{"formula": "unmodified NiAl (110) surface", "case": "ordered monolayer of the carboxylic acid C19H38O2 (R-COOH → RCOO* + ½ H2, R = octadecyl)", "xc": "r²SCAN+rVV10 on rev-vdW-DF2 geometries", "remark": "this kind of calculation missed its lab check", "most favorable packing density by energy per molecule (3.46 or 4.33) [molecules/nm²]": 4.33}
{"formula": "bare rutile SnO2(110)", "case": "ordered monolayer of the alcohol C12H26O (R-OH → RO* + H*, R = dodecyl, H* on a surface anion)", "xc": "r²SCAN+rVV10 on rev-vdW-DF2 geometries", "remark": "this kind of calculation missed its lab check; sensitive to the slab's thickness; at one density or more, protons moved, so the layer isn't quite the equation's product", "energetically most favorable coverage on a per-molecule basis (out of 2.33, 3.11 and 4.66) [molecules/nm²]": 2.33}